O + Lu system (two neutral atoms in free space), lowest state identified, atoms colliding head-on, vs. initial relative kinetic energy / scalar-relativistic r2SCAN (remark: not checked against measurements) / r_min(E = 1000 eV): 0.4711 Å / r_min(E = 3000 eV): 0.3206 Å
CCHCHC adsorbed on Mo(110) / rev-vdW-DF2 (remark: this method missed its lab check) / E_form using CH4 gas and H2 gas as references: 2.98 eV
a-HfO2 with an OH site density of 6.7 sites/nm², reaction Ru(chd)(CO)3 → Ru(chd)(CO)2* + CO (Ru(chd)(CO)3 = tricarbonyl(1,3-cyclohexadiene)ruthenium), cell footprint 1.19 nm² / r2SCAN+rVV10 (remark: this method missed its lab check on barriers; one patch of a glass that a learned potential made) / activation barrier relative to the adsorbed state: 1.44 eV / transition-state energy relative to the separated reactants: 0.39 eV
amorphous SiO2 with 4.1 OH per nm², band of the O-H stretch of OH bonded to Si (2 modes per cell) at the reacting site before the step O-H* + HfCl4 → O-HfCl3* + HCl, 1.5 nm² cell / r2SCAN+rVV10 (remark: such values missed their lab check in r2SCAN+rVV10; one small patch, and a learned potential made the glass) / intensity-weighted mean harmonic frequency: 3847 cm⁻¹ / 0→1 transition wavenumber (Morse oscillator estimate): 3663 cm⁻¹ / ν̃_harm with H replaced by ²H: 2802 cm⁻¹